Calculated properties

DFT-PBEsol run on rhombohedral tantalum niobium nitride TaNb6N7 [R-3, #148] finished: average DOS within approximately ±0.4 eV of the Fermi level = 0.423 states/eV per atom
DFT (LDA) run on hexagonal niobium nitride Nb5N6 [P63/mcm, #193], +3% biaxial (11-20) strain at constant perpendicular cell length (remark: doubtful) finished: average DOS within approximately ±0.4 eV of the Fermi level = 0.304 states/eV per atom
vdW-DF run on monoclinic lithium vanadium oxide LiV2O4 [P21/m, #11] finished: average DOS within approximately ±0.4 eV of the Fermi level = 0.540 states/eV per atom, near-E_F spin polarization = 98.62 %, highest spin magnetic moment among all atomic sites = 1.439 μ_B
DFT-PBEsol run on monoclinic strontium rhenium silicide Sr5Re5Si6 [Cm, #8] finished: average DOS within approximately ±0.4 eV of the Fermi level = 0.623 states/eV per atom
r2SCAN+D3(BJ) run on orthorhombic InB5N3P3 [Amm2, #38] finished: average DOS within approximately ±0.4 eV of the Fermi level = 0.277 states/eV per atom
DFT-PBEsol run on Mn3Co6Ga2Si [I4/mmm], -0.5% biaxial strain in the (001) plane finished: average DOS within approximately ±0.4 eV of the Fermi level = 0.493 states/eV per atom, near-E_F spin polarization = 67.51 %, highest spin magnetic moment among all atomic sites = 2.795 μ_B, energy difference ΔE with respect to the unstrained lattice = 0.473 meV atom⁻¹, mean biaxial stress (tension positive) = -1.289 GPa
DFT-PBEsol run on hexagonal tantalum niobium carbide TaNb5C6 [P-6m2, #187] finished: average DOS within approximately ±0.4 eV of the Fermi level = 0.744 states/eV per atom
DFT-PBE run on HfTi3Si8 [Amm2], -2% biaxial strain in the (100) plane finished: average DOS within approximately ±0.4 eV of the Fermi level = 0.276 states/eV per atom, energy difference ΔE with respect to the unstrained lattice = 9.954 meV atom⁻¹, mean biaxial stress (tension positive) = -5.342 GPa
DFT-r2SCAN run on CoNi3Si8 [C2/m], +1% biaxial strain in the (100) plane finished: average DOS within approximately ±0.4 eV of the Fermi level = 0.174 states/eV per atom
PBE+D3(BJ) run on monoclinic P2Te3 [P21/c, #14] finished: average DOS within approximately ±0.4 eV of the Fermi level = 0.208 states/eV per atom
DFT (LDA) run on orthorhombic Ti3MoAl8 intermetallic [Amm2, #38] finished: average DOS within approximately ±0.4 eV of the Fermi level = 0.569 states/eV per atom
DFT-PBEsol run on trigonal WTiAl10 intermetallic [P312, #149], -3% uniaxial deformation along [0001] (remark: doubtful) finished: average DOS within approximately ±0.4 eV of the Fermi level = 0.468 states/eV per atom
DFT (LDA) run on monoclinic cobalt nickel silicide CoNi4Si10 [C2/m, #12], +3% uniaxial deformation along [010] finished: average DOS within approximately ±0.4 eV of the Fermi level = 0.243 states/eV per atom
DFT (LDA) run on Ru8GeSi7 [Cm] finished: average DOS within approximately ±0.4 eV of the Fermi level = 0.656 states/eV per atom
DFT-PBE run on CoRh2CuAl8 [Cmmm], -1% biaxial strain in the (100) plane finished: average DOS within approximately ±0.4 eV of the Fermi level = 0.420 states/eV per atom, energy difference ΔE with respect to the unstrained lattice = 2.386 meV atom⁻¹, mean biaxial stress (tension positive) = -2.292 GPa
DFT-PBE run on tetragonal Hf4Zr3C3N4 [I4mm, #107] finished: average DOS within approximately ±0.4 eV of the Fermi level = 0.237 states/eV per atom
DFT-r2SCAN run on tetragonal cobalt hafnium germanide Co4Hf4Ge7 [I4/mmm, #139], (001) biaxial strain, ε = -1% (remark: doubtful: the average over energy may be far from the value at the Fermi level itself, and can even change the other way) finished: average DOS within approximately ±0.4 eV of the Fermi level = 0.513 states/eV per atom
DFT-r2SCAN run on Ca3Ga8 [Immm], +1% biaxial strain in the (001) plane finished: average DOS within approximately ±0.4 eV of the Fermi level = 0.315 states/eV per atom, energy difference ΔE with respect to the unstrained lattice = 1.640 meV atom⁻¹, mean biaxial stress (tension positive) = 1.116 GPa
rev-vdW-DF2 run on FeCoNi2 [Pmmm] (remark: not the ground state) finished: average DOS within approximately ±0.4 eV of the Fermi level = 1.681 states/eV per atom, highest spin magnetic moment among all atomic sites = 2.287 μ_B
DFT-PBE run on cubic potassium rhenium sulfide KRe2S6 [Fd-3m, #227] finished: average DOS within approximately ±0.4 eV of the Fermi level = 0.900 states/eV per atom
DFT-PBEsol run on monoclinic zirconium niobium nitride ZrNb7N8 [P2/m, #10] finished: average DOS within approximately ±0.4 eV of the Fermi level = 0.410 states/eV per atom
DFT-PBEsol run on Mo3Si5C8 [P3m1], +0.75% biaxial strain in the (0001) plane finished: average DOS within approximately ±0.4 eV of the Fermi level = 0.414 states/eV per atom
DFT-r2SCAN run on monoclinic hafnium zirconium nitride HfZr2N3 [P2/m, #10], (001) biaxial strain, ε = +1.5% finished: average DOS within approximately ±0.4 eV of the Fermi level = 0.316 states/eV per atom, energy difference ΔE with respect to the unstrained lattice = 7.704 meV atom⁻¹, mean biaxial stress (tension positive) = 6.686 GPa
DFT-PBE run on tetragonal Mn2CoPtNi12 intermetallic [I4/mmm, #139] finished: average DOS within approximately ±0.4 eV of the Fermi level = 1.219 states/eV per atom, near-E_F spin polarization = -40.30 %, highest spin magnetic moment among all atomic sites = 3.312 μ_B